At the PBEsol level, a supported Sb5 cluster on the bare (101̄0) facet of ZnO in the wurtzite (B4) structure (most stable structure located, not reacted with the substrate) (remark: the same calculation in r2SCAN+rVV10 missed its lab check) shows an E_b/n relative to isolated adatoms (positive = attractive) of 1.05 eV, an energy to remove one atom from the cluster as an isolated adatom of 0.79 eV, a binding energy per atom relative to free atoms (positive = bound) of 2.90 eV and a binding energy relative to separate adsorbed clusters of 3 and 2 atoms (positive if bound) of 0.45 eV.